As measured, FeTe2 (ε, Pnnm) has a formation enthalpy of -17.3 kcal/mol (298 K). Within r²SCAN+rVV10, iron ditelluride [C2/m] is found to have a ΔEf of -0.03 eV atom⁻¹.
C2TiW [P63/mmc] was studied in HSE06, where its B (HSE06) equals 352 GPa, its elastic shear modulus μ at the HSE06 level equals 252 GPa and its E (HSE06) equals 609 GPa.